{"compound": "Ca3Al3Si2SbO14", "space_group": "P321", "system": "F substituting for O (next to 1 Al and 1 Si), 1 in 42", "method": "DFT-r2SCAN", "calculated widest gap near the Fermi level [eV]": 3.037, "calculated gap between filled and empty levels [eV]": 0.776}
{"compound": "Hg1 S4 Sn1 Zn2", "space_group": "P-42m", "method": "r2SCAN+rVV10", "remark": "doubtful: it includes the strain energy of another functional's geometry", "energy of mixing from SnHg3S4 and SnZn3S4 in the P-43m structure [meV/atom]": -9.624}
{"compound": "Ga1 Rh3 Sc2", "space_group": "P-3m1", "system": "(10-10) slab, 3.8 Å slab", "method": "r2SCAN+SOC", "work function [eV]": 3.95}
{"compound": "Ag1 In3", "space_group": "Pm-3m", "system": "Sn on the In site (SnIn) (10-fold site), site fraction 1/18", "method": "MS0", "substitution energy [eV]": 0.08}
{"compound": "4Hc-TaSe2", "space_group": "P63mc", "system": "Cd substituting for Ta (site 1 of 2), 1 in 12", "method": "r2SCAN+D3(BJ)", "substitution energy [eV]": 3.03}
{"compound": "Ni2 Rh7", "space_group": "P-31m", "system": "(0001) slab, 12.8 Å slab", "method": "DFT-r2SCAN", "net moment [μB per atom]": 0.48}
{"compound": "Co1 Ge1 Ti1", "space_group": "Pnma", "system": "(100) slab, 6.1 Å slab", "method": "DFT-PBEsol", "surface energy [J/m²]": 2.43}
{"compound": "Ge2 Ni4 Sn2 Ti3", "space_group": "Immm", "method": "vdW-DF-cx", "remark": "doubtful: it includes the strain energy of another functional's geometry", "energy of formation [eV per atom]": -0.36}
{"compound": "germanium diiodide", "space_group": "R-3m", "system": "Te on the I site (TeI) (site 2 of 3), dopant: Te, 4.17%", "method": "DFT (LDA)", "remark": "doubtful: the moment doesn't fit the electron count, so bands are partly filled on this k-mesh", "net spin moment of the cell [μB]": 0.567, "largest spin moment on one atom [μB]": 0.082}
{"compound": "Au3 Cu6 Pd2 Pt1", "space_group": "I4mm", "method": "PET-OMat-S (machine-learned potential)", "bulk modulus [GPa]": 153}
{"compound": "Ta1 Ti2 Zn6", "space_group": "P6/mmm", "system": "Au on the Zn site (AuZn), site fraction 1/18", "method": "DFT-PBEsol", "substitution energy [eV]": -0.33}
{"compound": "Se2 Sn3 Ta1 Te6", "space_group": "Pm", "method": "rev-vdW-DF2", "remark": "doubtful", "reflectance at 589 nm [%]": 43.67, "refractive index at 589 nm": 2.958}
{"compound": "Cr2 Mn1 V1", "space_group": "F-43m", "method": "SevenNet-l3i5 (machine-learned potential)", "energy of formation [eV per atom]": -0.19}
{"compound": "Pd8Ag", "space_group": "C2/m", "method": "DFT-r2SCAN", "density of states within about 0.4 eV of the Fermi level [states/eV per atom]": 1.566}
{"compound": "Al2 Cu1 Mo1", "space_group": "P4/mmm", "system": "neutral Mo antisite on the Cu site (MoCu), 32-atom host supercell", "method": "DFT-HSE06", "density of states within about 0.4 eV of the Fermi level [states/eV per atom]": 0.286, "spin polarisation near the Fermi level [%]": 24.53, "largest spin moment on one atom [μB]": 0.751}
{"compound": "Pd3SbO8", "space_group": "R-3m", "system": "neutral Sb-on-Pd antisite, 24-atom cell, from the pure elements", "method": "DFT-PBEsol", "defect formation energy [eV]": -2.34}